Simulation summary

Crystal	Space group	System	Method	Fault-induced potential step ΔV (electron potential energy), crossing towards the cation face [eV]
BN (boron nitride)	F-43m, no. 216	intrinsic stacking fault on (111), 2% in-plane biaxial compression	LDA on r²SCAN geometries	0.046